{"formula": "HfNF", "sg": "P2_1/c", "xc": "r2SCAN", "crystal density [g/cm^3]": 9.45, "E_hull (compound itself excluded from the hull) [meV atom⁻¹]": -56, "cohesive energy Ec [eV/atom]": 6.86}
{"formula": "Lu3InSe6", "sg": "R-3", "xc": "r2SCAN+rVV10", "mean atomic volume [Å3/atom]": 26}
{"formula": "Li2PtO3", "sg": "C2/m", "xc": "r2SCAN", "ΔEf [eV/atom]": -1.5}
{"formula": "BaBi3", "sg": "Pm-3m", "xc": "r2SCAN+rVV10", "crystal density [g/cm^3]": 9.52, "E_hull (compound itself excluded from the hull) [meV atom⁻¹]": 47, "cohesive energy Ec [eV/atom]": 3.03, "DOS at the Fermi level [per eV per atom]": 0.51}
{"formula": "GaN, doped with 10^15 cm⁻³ Mg, grown at 1100 °C with anion share 1", "xc": "VASP (PBEsol)", "acceptor transition level relative to the VBM [eV]": 0.218}
{"formula": "Sr2ZnO2Cl2", "sg": "I4/mmm", "xc": "an optimally tuned hybrid (PBE-based, with a spin-orbit correction)", "computed difference between the minimum direct gap and the fundamental gap with the optimally tuned hybrid functional [eV]": 1.74}
{"formula": "NaBiF4", "sg": "I41/amd", "xc": "r2SCAN", "crystal density [g/cm^3]": 5.98, "E_hull (compound itself excluded from the hull) [meV atom⁻¹]": 14}
{"formula": "BiCoO3", "sg": "Pnma", "case": "no spin", "xc": "r2SCAN+U", "ΔEf [eV/atom]": -1.2}
{"formula": "GaIn3P4 grown cation-first on GaAs that is strained by +0%", "xc": "Our DFT code (r2SCAN)", "remark": "positive if it keeps its carrier in the second material", "VBO [eV]": 0.245, "offset between the conduction band minima [eV]": 0.180}
{"formula": "4H-SiC, doped with 10^20.1 cm⁻³ Al, grown at 2100 °C with anion share 1", "xc": "Our DFT code (r2SCAN)", "log10 hole carrier concentration (cm-3)": 19.57, "log10 of the number of compensating elementary charges per cm³": 15.38, "solute supersaturation Δμ [eV]": -0.485}
{"formula": "Ba3Mg6Bi5Sb", "sg": "P31m", "xc": "HSE06", "magnetization M [μ_B/atom]": 0.0}
{"formula": "α-GeTe", "sg": "R3m", "xc": "r2SCAN", "magnetization M [μ_B/atom]": 0.0}
{"formula": "C in Al18Ga30N48", "xc": "VASP (PBEsol, Makov-Payne)", "(+/−) level depth [eV]": -0.281, "U_eff [eV]": 0.641, "optical ionization energy E_opt [eV]": 0.907}
{"formula": "NV⁻ in 3C-SiC at (+1.2, +1.2, 0)% strain, 3% ¹³C and 0.58% ²⁹Si", "xc": "r2SCAN hyperfine tensors", "expected number of nuclear memories per defect": 0.493}
{"formula": "wurtzite BP", "xc": "r2SCAN+rVV10", "ΔEf [eV/atom]": -0.5, "experimental value": "BP (phase not stated): formation enthalpy -27.6 kcal/mol (298 K, crystalline, fluorine bomb calorimetry)"}
{"formula": "Ge in Si(001) at −3% strain under Sb at Δμ = −0.31 eV", "xc": "VASP (PBE)", "excess surface free energy per unit area [J/m^2]": 0.683, "chemical potential Δμ at clearing [eV]": -0.811, "distance in chemical potential to a phase boundary [eV]": 0.50, "ΔE (segregation) [eV]": -0.104}
{"formula": "Th7Co3", "sg": "P6_3mc", "case": "(10-10) face, without spin polarization", "xc": "r2SCAN+rVV10", "specific surface energy [J/m^2]": 1.4}
{"formula": "Cs2Cu9Se6", "sg": "P2/m", "xc": "r2SCAN", "mean atomic volume [Å3/atom]": 22}
{"formula": "La2PI2", "sg": "P-3m1", "xc": "vdW-DF3-opt2", "interlayer slip barrier per unit area [meV/Å^2]": 1.52, "barrier height for layer gliding (at the higher-barrier gap where there are two) [meV/Å^2]": 1.52}
{"formula": "melilite-type Ca2ZnSi2O7", "xc": "r2SCAN+rVV10", "crystal density [g/cm^3]": 3.46, "E_hull (compound itself excluded from the hull) [meV atom⁻¹]": 5, "cohesive energy Ec [eV/atom]": 6.01, "experimental value": "density 3.4 g/cm³ (hardystonite)"}
{"formula": "ZrIn3", "sg": "I4/mmm", "case": "(112) face", "xc": "r2SCAN+rVV10", "specific surface energy [J/m^2]": 1.1}
{"formula": "ScAl3O6", "sg": "R-3", "xc": "r2SCAN", "mean atomic volume [Å3/atom]": 9}
{"formula": "CsPd2PbSn", "sg": "I4mm", "xc": "PBE", "magnetization M [μ_B/atom]": 0.0}
{"formula": "Nb2Sn5", "sg": "F222", "case": "(001) face, a different cut", "xc": "r2SCAN+rVV10", "specific surface energy [J/m^2]": 0.6}